{"formula": "gaseous Ti(OtBu)3", "case": "name: tris(tert-butoxo)titanium", "xc": "G0W0@ωB97X-D3(BJ)//ωB97X-D3(BJ)", "remark": "not checked against measurements", "binding energy of occupied level 7 (counted from the highest, with levels of like energy grouped) [eV]": 13.0, "binding energy of occupied level 8 (counted from the highest, with levels of like energy grouped) [eV]": 13.1, "binding energy of occupied level 9 (counted from the highest, with levels of like energy grouped) [eV]": 13.3, "binding energy of occupied level 10 (counted from the highest, with levels of like energy grouped) [eV]": 13.9, "binding energy of occupied level 11 (counted from the highest, with levels of like energy grouped) [eV]": 15.3, "binding energy of occupied level 12 (counted from the highest, with levels of like energy grouped) [eV]": 15.7}
{"formula": "gaseous Ni(PF3)4", "case": "name: tetrakis(trifluorophosphine)nickel", "xc": "G0W0@ωB97X-D3(BJ)//ωB97X-D3(BJ)", "remark": "not checked against measurements", "binding energy of occupied level 7 (counted from the highest, with levels of like energy grouped) [eV]": 17.7, "binding energy of occupied level 8 (counted from the highest, with levels of like energy grouped) [eV]": 18.8, "binding energy of occupied level 9 (counted from the highest, with levels of like energy grouped) [eV]": 19.5, "binding energy of occupied level 10 (counted from the highest, with levels of like energy grouped) [eV]": 19.7, "binding energy of occupied level 11 (counted from the highest, with levels of like energy grouped) [eV]": 22.8, "binding energy of occupied level 12 (counted from the highest, with levels of like energy grouped) [eV]": 22.9}
{"formula": "gaseous NiI", "case": "name: nickel monoiodide", "xc": "G0W0@ωB97X-D3(BJ)//ωB97X-D3(BJ)", "remark": "not checked against measurements", "binding energy of occupied level 7 (counted from the highest, with levels of like energy grouped) [eV]": 10.9, "binding energy of occupied level 8 (counted from the highest, with levels of like energy grouped) [eV]": 11.0, "binding energy of occupied level 9 (counted from the highest, with levels of like energy grouped) [eV]": 11.1, "binding energy of occupied level 10 (counted from the highest, with levels of like energy grouped) [eV]": 11.5, "binding energy of occupied level 11 (counted from the highest, with levels of like energy grouped) [eV]": 12.4, "binding energy of occupied level 12 (counted from the highest, with levels of like energy grouped) [eV]": 20.0}
{"formula": "gaseous AlMe(NCO)", "case": "name: (isocyanato)(methyl)aluminium", "xc": "G0W0@ωB97X-D3(BJ)//ωB97X-D3(BJ)", "remark": "not checked against measurements", "binding energy of occupied level 7 (counted from the highest, with levels of like energy grouped) [eV]": 16.8, "binding energy of occupied level 8 (counted from the highest, with levels of like energy grouped) [eV]": 18.1, "binding energy of occupied level 9 (counted from the highest, with levels of like energy grouped) [eV]": 22.4, "binding energy of occupied level 10 (counted from the highest, with levels of like energy grouped) [eV]": 28.5, "binding energy of occupied level 11 (counted from the highest, with levels of like energy grouped) [eV]": 33.6}
{"formula": "gaseous Sr(C5Me5)", "case": "name: (pentamethylcyclopentadienyl)strontium", "xc": "G0W0@ωB97X-D3(BJ)//ωB97X-D3(BJ)", "remark": "not checked against measurements", "binding energy of occupied level 7 (counted from the highest, with levels of like energy grouped) [eV]": 13.7, "binding energy of occupied level 8 (counted from the highest, with levels of like energy grouped) [eV]": 14.3, "binding energy of occupied level 9 (counted from the highest, with levels of like energy grouped) [eV]": 14.5, "binding energy of occupied level 10 (counted from the highest, with levels of like energy grouped) [eV]": 14.8, "binding energy of occupied level 11 (counted from the highest, with levels of like energy grouped) [eV]": 15.0, "binding energy of occupied level 12 (counted from the highest, with levels of like energy grouped) [eV]": 16.5}
{"formula": "gaseous TiCl2Br", "case": "name: bromodichlorotitanium", "xc": "G0W0@ωB97X-D3(BJ)//ωB97X-D3(BJ)", "remark": "not checked against measurements", "binding energy of occupied level 7 (counted from the highest, with levels of like energy grouped) [eV]": 12.8, "binding energy of occupied level 8 (counted from the highest, with levels of like energy grouped) [eV]": 12.9, "binding energy of occupied level 9 (counted from the highest, with levels of like energy grouped) [eV]": 13.3, "binding energy of occupied level 10 (counted from the highest, with levels of like energy grouped) [eV]": 13.7, "binding energy of occupied level 11 (counted from the highest, with levels of like energy grouped) [eV]": 13.8, "binding energy of occupied level 12 (counted from the highest, with levels of like energy grouped) [eV]": 24.1}
{"formula": "gaseous MoClBr4", "case": "name: tetrabromochloromolybdenum", "xc": "G0W0@ωB97X-D3(BJ)//ωB97X-D3(BJ)", "remark": "not checked against measurements", "binding energy of occupied level 7 (counted from the highest, with levels of like energy grouped) [eV]": 11.9, "binding energy of occupied level 8 (counted from the highest, with levels of like energy grouped) [eV]": 12.4, "binding energy of occupied level 9 (counted from the highest, with levels of like energy grouped) [eV]": 12.8, "binding energy of occupied level 10 (counted from the highest, with levels of like energy grouped) [eV]": 13.2, "binding energy of occupied level 11 (counted from the highest, with levels of like energy grouped) [eV]": 13.4, "binding energy of occupied level 12 (counted from the highest, with levels of like energy grouped) [eV]": 13.5}
{"formula": "gaseous RuO2F2", "case": "name: difluorodioxoruthenium", "xc": "G0W0@ωB97X-D3(BJ)//ωB97X-D3(BJ)", "remark": "not checked against measurements", "binding energy of occupied level 7 (counted from the highest, with levels of like energy grouped) [eV]": 15.5, "binding energy of occupied level 8 (counted from the highest, with levels of like energy grouped) [eV]": 17.1, "binding energy of occupied level 9 (counted from the highest, with levels of like energy grouped) [eV]": 17.3, "binding energy of occupied level 10 (counted from the highest, with levels of like energy grouped) [eV]": 17.5, "binding energy of occupied level 11 (counted from the highest, with levels of like energy grouped) [eV]": 18.0, "binding energy of occupied level 12 (counted from the highest, with levels of like energy grouped) [eV]": 30.6}
{"formula": "gaseous Fe(PF3)", "case": "name: (trifluorophosphine)iron", "xc": "G0W0@ωB97X-D3(BJ)//ωB97X-D3(BJ)", "remark": "not checked against measurements; a ground state's spin is unsure", "binding energy of occupied level 7 (counted from the highest, with levels of like energy grouped) [eV]": 13.7, "binding energy of occupied level 8 (counted from the highest, with levels of like energy grouped) [eV]": 16.0, "binding energy of occupied level 9 (counted from the highest, with levels of like energy grouped) [eV]": 16.4, "binding energy of occupied level 10 (counted from the highest, with levels of like energy grouped) [eV]": 17.5, "binding energy of occupied level 11 (counted from the highest, with levels of like energy grouped) [eV]": 18.8, "binding energy of occupied level 12 (counted from the highest, with levels of like energy grouped) [eV]": 19.5}
{"formula": "gaseous CF3CF=CHF", "case": "name: (Z)-1,2,3,3,3-pentafluoropropene", "xc": "G0W0@ωB97X-D3(BJ)//ωB97X-D3(BJ)", "binding energy of occupied level 7 (counted from the highest, with levels of like energy grouped) [eV]": 17.4, "binding energy of occupied level 8 (counted from the highest, with levels of like energy grouped) [eV]": 17.9, "binding energy of occupied level 9 (counted from the highest, with levels of like energy grouped) [eV]": 18.6, "binding energy of occupied level 10 (counted from the highest, with levels of like energy grouped) [eV]": 19.5}
{"formula": "gaseous MoO2Et", "case": "name: ethyldioxomolybdenum", "xc": "G0W0@ωB97X-D3(BJ)//ωB97X-D3(BJ)", "remark": "not checked against measurements", "binding energy of occupied level 7 (counted from the highest, with levels of like energy grouped) [eV]": 12.8, "binding energy of occupied level 8 (counted from the highest, with levels of like energy grouped) [eV]": 13.3, "binding energy of occupied level 9 (counted from the highest, with levels of like energy grouped) [eV]": 13.8, "binding energy of occupied level 10 (counted from the highest, with levels of like energy grouped) [eV]": 14.0, "binding energy of occupied level 11 (counted from the highest, with levels of like energy grouped) [eV]": 15.0, "binding energy of occupied level 12 (counted from the highest, with levels of like energy grouped) [eV]": 16.5}
{"formula": "gaseous TiCl(OEt)", "case": "name: chloro(ethoxo)titanium", "xc": "G0W0@ωB97X-D3(BJ)//ωB97X-D3(BJ)", "remark": "not checked against measurements", "binding energy of occupied level 7 (counted from the highest, with levels of like energy grouped) [eV]": 11.9, "binding energy of occupied level 8 (counted from the highest, with levels of like energy grouped) [eV]": 13.8, "binding energy of occupied level 9 (counted from the highest, with levels of like energy grouped) [eV]": 14.7, "binding energy of occupied level 10 (counted from the highest, with levels of like energy grouped) [eV]": 16.1, "binding energy of occupied level 11 (counted from the highest, with levels of like energy grouped) [eV]": 16.4, "binding energy of occupied level 12 (counted from the highest, with levels of like energy grouped) [eV]": 20.5}
{"formula": "gaseous InMe(OAc)", "case": "name: (acetato)(methyl)indium", "xc": "G0W0@ωB97X-D3(BJ)//ωB97X-D3(BJ)", "remark": "not checked against measurements", "binding energy of occupied level 7 (counted from the highest, with levels of like energy grouped) [eV]": 13.1, "binding energy of occupied level 8 (counted from the highest, with levels of like energy grouped) [eV]": 13.7, "binding energy of occupied level 9 (counted from the highest, with levels of like energy grouped) [eV]": 14.2, "binding energy of occupied level 10 (counted from the highest, with levels of like energy grouped) [eV]": 14.4, "binding energy of occupied level 11 (counted from the highest, with levels of like energy grouped) [eV]": 15.9, "binding energy of occupied level 12 (counted from the highest, with levels of like energy grouped) [eV]": 16.0}
{"formula": "gaseous SiMeCl3", "case": "name: trichloro(methyl)silane", "xc": "G0W0@ωB97X-D3(BJ)//ωB97X-D3(BJ)", "binding energy of occupied level 7 (counted from the highest, with levels of like energy grouped) [eV]": 17.6}
{"formula": "gaseous MoO2F2", "case": "name: difluorodioxomolybdenum", "xc": "G0W0@ωB97X-D3(BJ)//ωB97X-D3(BJ)", "remark": "not checked against measurements", "binding energy of occupied level 7 (counted from the highest, with levels of like energy grouped) [eV]": 16.9, "binding energy of occupied level 8 (counted from the highest, with levels of like energy grouped) [eV]": 17.5, "binding energy of occupied level 9 (counted from the highest, with levels of like energy grouped) [eV]": 29.5, "binding energy of occupied level 10 (counted from the highest, with levels of like energy grouped) [eV]": 37.0}
{"formula": "gaseous AlMe(OSiH3)", "case": "name: methyl(siloxo)aluminium", "xc": "G0W0@ωB97X-D3(BJ)//ωB97X-D3(BJ)", "remark": "not checked against measurements", "binding energy of occupied level 7 (counted from the highest, with levels of like energy grouped) [eV]": 14.2, "binding energy of occupied level 8 (counted from the highest, with levels of like energy grouped) [eV]": 15.3, "binding energy of occupied level 9 (counted from the highest, with levels of like energy grouped) [eV]": 18.4, "binding energy of occupied level 10 (counted from the highest, with levels of like energy grouped) [eV]": 22.2, "binding energy of occupied level 11 (counted from the highest, with levels of like energy grouped) [eV]": 29.9}